* an O vacancy holding two H in amorphous InGaZnO4, Fermi level at the conduction band minimum, against ½O2 and ½H2: HISS (remark: a learned potential made the glass; not checked against measurements; some of its traps are shallow in r2SCAN, and may ionise in a larger cell) σ(E<sub>f</sub>) over sites, q = 0 0.51 eV